Calculations on the (010) surface of orthorhombic-I ZrO2 in Pbca (ending in O over Zr, O and O, from the bulk band edges) with hybrid DFT (HSE06) yield an ionization energy of 8.47 eV. Calculations on the (001) surface of Pt5P2 in C2/c (ending in Pt over Pt and P) with DFT (r2SCAN) yield an outer atoms move out from slab middle (Pt) of -0.25 Å. Calculations on a neutral Sb vacancy in GaAlSb2 in R3m (site 3a at 0 0 0.63, Sb-rich) with r2SCAN+rVV10 yield a formation energy of 3.58 eV. Calculations on N on Te's site in AgZnInTe3 in Cm (site 2a at 0.17 0 0.94) with r2SCAN+rVV10 with HSE06 band edges yield a transition level above valence band (0/-1) of 0.03 eV and a transition level below conduction band (0/-1) of 0.99 eV. With hybrid DFT (HSE06), we obtain for an Ag₂Cu(NO₃)₄(001) slab in #2 (outermost layer O (out of NO), subsurface a half layer of O, N (out of NO), O, N (out of NO) and O, from the bulk band edges) an electron affinity of 5.37 eV. With DFT (r2SCAN), we obtain for an Y₉In₃N₂(10-10) slab in #164 (outermost layer YIn, subsurface 2 Y) a work function of 3.41 eV. With DFT (r2SCAN), we obtain for Cr₂P in #189 a net magnetic moment of 0.32 μB/atom. Calculations on a dilute Cu dopant in Nb₅Se₄ in #87 with DFT (r2SCAN) (remark: it replaces Se; with a chemical potential of -1.76 eV for the replaced atom) yield a heat of solution from its element of 1.05 eV. With DFT (r2SCAN), we obtain for the (100) surface of Zn2Ge2AsP3 in C2 (ending in half a plane of P over ZnGe) an empty surface states below conduction bottom of 0.55 eV and a tensile surface stress averaged over directions of 1.0 N/m. Calculations on a F-on-O substitution in CaO₂ in #15 (in equilibrium with the host's decomposition products) with r2SCAN with HSE06 band edges yield a formation energy with Fermi level in mid gap of 0.65 eV. With hybrid DFT (HSE06), we obtain for a Si-on-Ga substitution in ordered AgIn₀.₅Ga₀.₅Se₂ in #82 a transition level above valence band (+1/0) of 1.17 eV and a transition level below conduction band (+1/0) of 0.01 eV. Calculations on Te on the Al site in chalcopyrite CuAlTe₂ with hybrid DFT (HSE06) yield a transition level above valence band (+1/0) of 0.46 eV, a transition level below conduction band (+1/0) of 1.80 eV, a transition level above valence band (0/-1) of 0.87 eV, a transition level below conduction band (0/-1) of 1.39 eV, a transition level above valence band (-1/-2) of 1.48 eV and a transition level below conduction band (-1/-2) of 0.78 eV. With r2SCAN+rVV10 with HSE06 band edges, we obtain for Mo on the S site in 3R-MoS₂ in #160 (Wyckoff position 3a at (0, 0, 0.25), chemical potentials most favourable to the defect) a formation energy with Fermi level at valence band top (charge +2) of 3.19 eV, a formation energy with Fermi level at valence band top (charge +1) of 2.68 eV, a formation energy with Fermi level at valence band top (charge 0) of 3.22 eV, a formation energy with Fermi level at valence band top (charge -1) of 4.08 eV and a formation energy with Fermi level at valence band top (charge -2) of 6.38 eV. With hybrid DFT (HSE06), we obtain for a Br-on-Se substitution in Rb₃GePSe₇ in #2 (Wyckoff 2i, at 0.47 0.48 0.7 in direct coordinates) a transition level above valence band (+1/0) of 1.18 eV, a transition level below conduction band (+1/0) of 1.32 eV, a transition level above valence band (0/-1) of 1.28 eV and a transition level below conduction band (0/-1) of 1.22 eV. Calculations on rock-salt CrN in #225 with DFT (r2SCAN) yield a formation energy of -0.86 eV/atom. In experiments on CrN (Fm-3m), the formation enthalpy is -117.2 kJ/mol, or -0.6073 eV/atom (298 K). Calculations on Gd₂ZrO₅ in #63 with DFT (r2SCAN) yield an energy above hull of 54 meV/atom, a cohesive energy of 7.20 eV/atom and a density of 6.23 g/cm³. With r2SCAN with HSE06 band edges, we obtain for an Al-on-Mg substitution in Mg₂CdS₃ in #43 (Wyckoff position 8a at (0, 0, 0), chemical potentials most favourable to the defect) a formation energy with Fermi level in mid gap of -0.62 eV. Calculations on a Hf-on-La substitution in LaPS₄ in #142 (Wyckoff position 8a (0, 0.25, 0.38)) with r2SCAN+rVV10 with HSE06 band edges (remark: further charges may be stable) yield an emission width at 300 K (hole capture at charge -1) of 0.55 eV. Calculations on PdAu₂F₆ in #2 with r2SCAN+rVV10 yield an exfoliation energy without relaxing the layer of 31.2 meV/Å², a layer spacing in the crystal of 3.55 Å and a shortest contact between layers of 2.68 Å. Calculations on migration of the Sr vacancy in Sr₅Ta₄O₁₅ in #165 (ion charge: 2, path: the easiest) with HSE06 on a learned potential's paths yield a migration barrier of 0.61 eV. Calculations on an ordered BaSe₀.₈S₀.₂(001) slab in #71 (outermost layer a half layer of BaSe, subsurface BaS, from the bulk band edges) with hybrid DFT (HSE06) yield an ionization energy of 4.98 eV. Calculations on a F-on-S substitution in Ag₃SbSe₂S₂ in #5 (growth conditions giving the lowest defect formation energy) with r2SCAN+rVV10 with HSE06 band edges (remark: further charges may be stable) yield a formation energy with Fermi level in mid gap of 1.11 eV. Calculations on Si on B's site in KBH4 in P42/nmc with r2SCAN with HSE06 band edges yield an emission width at 300 K (hole capture at charge 0) of 1.18 eV. With DFT (r2SCAN), we obtain for the complex formed by a Cu interstitial defect and a substitutional B dopant in diamond cubic Si a binding energy (positive if they attract) (B_Si(-1) + Cu_i(+1) → B_Si–Cu_i(0)) of 0.52 eV.